{"formula": "the aqueous oxidation of the Ge-Si bond of Ge(SiH3)2(OH)-SiH3 (a cluster model of SiGe) by ClO⁻", "case": "3 further explicit waters, etchant at 1 mol/L, multistep oxidation", "xc": "ωB97M-V/SMD//B3LYP-D4", "remark": "this method missed its lab check; only the oxidant's O transfer was searched, and its Cl transfer may be much faster; ωB97M-V's barriers for Ge and SiGe are far above those from measured etch rates", "electronic part (gas phase) of the Gibbs activation barrier at 25 °C [kJ/mol]": -107.5, "implicit-solvent correction to the activation free energy at 25 °C [kJ/mol]": 71.5, "vibrational zero-point term in the activation Gibbs energy at T = 25 °C [kJ/mol]": 12.9, "thermal enthalpy contribution to ΔG‡ at 25 °C [kJ/mol]": -4.1, "entropy term (-TΔS) of the free energy barrier at 25 °C [kJ/mol]": 65.9}
{"formula": "F⁻-induced Ga–N bond scission in the GaN model cluster Ga(NH2)2(NH3)-NHGa(NH2)2(NH3) in water", "case": "3 further explicit waters, etchant at 1 mol/L, a path on which the metal first binds the new group", "xc": "ωB97M-V/SMD//B3LYP-D4", "remark": "this method missed its lab check; the metal has fewer neighbors than in many solids, so may react far more easily than its film; the metal may hold too few waters; ωB97M-V's barriers on metals are below measured ones; forms with a further bridge, which can be much lower, were left out", "electronic part (gas phase) of the Gibbs activation barrier at 25 °C [kJ/mol]": 67.3, "implicit-solvent correction to the activation free energy at 25 °C [kJ/mol]": -12.9, "vibrational zero-point term in the activation Gibbs energy at T = 25 °C [kJ/mol]": -3.8, "thermal enthalpy contribution to ΔG‡ at 25 °C [kJ/mol]": 0.2, "entropy term (-TΔS) of the free energy barrier at 25 °C [kJ/mol]": 0.5}
{"formula": "HCl-mediated oxidation of the Ge-H linkage of cluster GeH2(SiH3)-H (SiGe model) by H2O2 in H2O", "case": "3 further explicit waters, etchant at 1 mol/L, its parts already together, one-step oxidation", "xc": "ωB97M-V/SMD//B3LYP-D4", "remark": "this method missed its lab check; B3LYP-D4 and ωB97M-V disagree, so the saddle may be misplaced; probably too high, as this functional overestimates saddles with a long O-O bond; ωB97M-V's barriers for Ge and SiGe are far above those from measured etch rates", "electronic part (gas phase) of the Gibbs activation barrier at 25 °C [kJ/mol]": 84.7, "implicit-solvent correction to the activation free energy at 25 °C [kJ/mol]": 9.7, "vibrational zero-point term in the activation Gibbs energy at T = 25 °C [kJ/mol]": -7.2, "thermal enthalpy contribution to ΔG‡ at 25 °C [kJ/mol]": 3.5, "entropy term (-TΔS) of the free energy barrier at 25 °C [kJ/mol]": 39.0}
{"formula": "the aqueous cleavage of the Si-Ge bond of Si(OH)3-Ge(GeH3)3 (a cluster model of SiGe) by F⁻", "case": "3 further explicit waters, etchant at 1 mol/L, associative path", "xc": "ωB97M-V/SMD//B3LYP-D4", "remark": "this method missed its lab check; ωB97M-V's barriers for Ge and SiGe are far above those from measured etch rates", "electronic part (gas phase) of the Gibbs activation barrier at 25 °C [kJ/mol]": -138.6, "implicit-solvent correction to the activation free energy at 25 °C [kJ/mol]": 93.6, "vibrational zero-point term in the activation Gibbs energy at T = 25 °C [kJ/mol]": 17.3, "thermal enthalpy contribution to ΔG‡ at 25 °C [kJ/mol]": -5.9, "entropy term (-TΔS) of the free energy barrier at 25 °C [kJ/mol]": 71.7}
{"formula": "neutral aqueous hydrolysis of Si(OH)2F–OSiH3 (a cluster mimicking SiO2) at the Si–O bond", "case": "1 further explicit water, in pure water, associative path", "xc": "ωB97M-V/SMD//B3LYP-D4", "remark": "this method missed its lab check", "electronic part (gas phase) of the Gibbs activation barrier at 25 °C [kJ/mol]": 36.9, "implicit-solvent correction to the activation free energy at 25 °C [kJ/mol]": -14.0, "vibrational zero-point term in the activation Gibbs energy at T = 25 °C [kJ/mol]": 12.1, "thermal enthalpy contribution to ΔG‡ at 25 °C [kJ/mol]": -8.8, "entropy term (-TΔS) of the free energy barrier at 25 °C [kJ/mol]": 54.6}
{"formula": "OH⁻-mediated Ti–O bond scission in the TiO2 model cluster Ti(OH)3-OTi(OH)3 in water", "case": "4 further explicit waters, etchant at 1 mol/L, hydrolysis", "xc": "ωB97M-V/SMD//B3LYP-D4", "remark": "this method missed its lab check; the metal has fewer neighbors than in many solids, so may react far more easily than its film; the metal may hold too few waters; ωB97M-V's barriers on metals are below measured ones; forms with a further bridge, which can be much lower, were left out", "electronic part (gas phase) of the Gibbs activation barrier at 25 °C [kJ/mol]": 64.5, "implicit-solvent correction to the activation free energy at 25 °C [kJ/mol]": -21.5, "vibrational zero-point term in the activation Gibbs energy at T = 25 °C [kJ/mol]": -6.3, "thermal enthalpy contribution to ΔG‡ at 25 °C [kJ/mol]": -1.0, "entropy term (-TΔS) of the free energy barrier at 25 °C [kJ/mol]": 1.9}
{"formula": "aqueous oxidation of the Si-H bond of SiH2(SiH3)-H (a cluster model of silicon) by H2O2 with F⁻", "case": "3 further explicit waters, etchant at 1 mol/L, its parts already together, multistep oxidation", "xc": "ωB97M-V/SMD//B3LYP-D4", "remark": "this method missed its lab check", "electronic part (gas phase) of the Gibbs activation barrier at 25 °C [kJ/mol]": 64.9, "implicit-solvent correction to the activation free energy at 25 °C [kJ/mol]": 26.0, "vibrational zero-point term in the activation Gibbs energy at T = 25 °C [kJ/mol]": -4.8, "thermal enthalpy contribution to ΔG‡ at 25 °C [kJ/mol]": 3.7, "entropy term (-TΔS) of the free energy barrier at 25 °C [kJ/mol]": 36.7}
{"formula": "the aqueous cleavage of the Si-Si bond of SiF-Si at a corner of a ten-atom cage cut from silicon and capped with H, as on a (111) face (a cluster model of silicon) by F⁻ with NH4⁺", "case": "3 further explicit waters, etchant at 1 mol/L, its parts already together, associative path", "xc": "ωB97M-V/SMD//B3LYP-D4", "remark": "this method missed its lab check; B3LYP-D4 and ωB97M-V disagree, so the saddle may be misplaced", "electronic part (gas phase) of the Gibbs activation barrier at 25 °C [kJ/mol]": 65.5, "implicit-solvent correction to the activation free energy at 25 °C [kJ/mol]": -49.0, "vibrational zero-point term in the activation Gibbs energy at T = 25 °C [kJ/mol]": 2.9, "thermal enthalpy contribution to ΔG‡ at 25 °C [kJ/mol]": 2.4, "entropy term (-TΔS) of the free energy barrier at 25 °C [kJ/mol]": 52.2}
{"formula": "the aqueous cleavage of the In-O bond of In(OH)2(H2O)-OSi(OH)3 (a cluster model of a silicate of In) by HCl", "case": "3 further explicit waters, etchant at 1 mol/L, its parts already together, a path on which the metal first binds the new group", "xc": "ωB97M-V/SMD//B3LYP-D4", "remark": "this method missed its lab check; the metal has fewer neighbors than in many solids, so may react far more easily than its film; the metal may hold too few waters; ωB97M-V's barriers on metals are below measured ones; forms with a further bridge, which can be much lower, were left out", "electronic part (gas phase) of the Gibbs activation barrier at 25 °C [kJ/mol]": 0.5, "implicit-solvent correction to the activation free energy at 25 °C [kJ/mol]": 31.3, "vibrational zero-point term in the activation Gibbs energy at T = 25 °C [kJ/mol]": -3.3, "thermal enthalpy contribution to ΔG‡ at 25 °C [kJ/mol]": -3.4, "entropy term (-TΔS) of the free energy barrier at 25 °C [kJ/mol]": 6.4}